DFT results

hafnon (hafnium silicate), O vacancy, charge -1, spin 1/2, about Cs symmetry, nucleus: Si with 3 O at 1.69 Å, 2.91 Å from the atom with the most spin by HSE (remark: this charge is never the stable one; the isotropic part lacks core polarization) → isotropic ²⁹Si hyperfine coupling a -3.16 MHz, axial ²⁹Si hyperfine coupling b (A∥ = a + 2b) -7.59 MHz
the reaction H2* → 2 H* on Al/Ir-terminated IrAl(110) by harmonic transition-state theory on optB88-vdW//rev-vdW-DF2 (remark: the same calculation in rev-vdW-DF2 missed its lab check on barriers; it probably has a faster way to split; the saddle is mainly another motion than the bond's breaking) → log10 of the forward rate constant in s⁻¹ (200 °C) 10.0, log10 of the forward rate constant in s⁻¹ (300 °C) 10.2, log10 of the forward rate constant in s⁻¹ (400 °C) 10.3, log10 of the backward rate constant in s⁻¹ (300 °C, per site at unit coverages) 2.7, log10 of the reaction probability per collision from the gas (300 °C) -1.3